Calculated properties

the reaction CH3C(CH2)N* → CH3C(CH)N* + H* on Ni(111) | optB88-vdW//rev-vdW-DF2 (remark: the same calculation in rev-vdW-DF2 missed its lab check) | barrier height from the adsorbed reactant to the transition state 0.65 eV
elementary step Ru(CH3NC(CH3)NCH2)(ads) → Ru(ads) + CH3NC(CH3)NCH2(ads) on the Ru(10-11) surface | rev-vdW-DF2 (remark: this method missed its lab check; an earlier saddle may be higher) | barrier height from the adsorbed reactant to the transition state 0.45 eV
the reaction Ir(CH2CHCH)(CO)3* → Ir(CO)3* + CH2CHCH* on Ir(211) | optB88-vdW//rev-vdW-DF2 (remark: the same calculation in rev-vdW-DF2 missed its lab check; the barrier may be far too high, as the path may not begin at the reactant's lowest pose; only an estimate, as no saddle converged) | barrier height from the adsorbed reactant to the transition state 0.67 eV
the reaction COH* → CO* + H* on Si-terminated hexagonal MoSi2(10-11) | optB88-vdW//rev-vdW-DF2 (remark: the same calculation in rev-vdW-DF2 missed its lab check) | barrier height from the adsorbed reactant to the transition state 0.78 eV